DFT results

Calculations on a thin (110)-oriented layer of Mg2Sc2MnS6 (≈10-Å-thick layer, indices in the ordered crystal's lattice basis) with HISS yield a largest local magnetic moment (spin contribution) of 4.478 μB.

Calculations on ruthenium incorporated on the tellurium sublattice in alpha-tellurium dioxide (substitution level 1/8) with r2SCAN (remark: doubtful: differences from other cells or methods may come from unequal k-meshes, smearings or other settings) yield a largest local magnetic moment (spin contribution) of 1.266 μB.

Calculations on Rb3NaRu2O8 [P-3m1] with PBEsol yield a largest local magnetic moment (spin contribution) of 0.846 μB.

With r2SCAN+rVV10, we obtain for MgMoF6 [P-31c] a largest local magnetic moment (spin contribution) of 1.285 μB.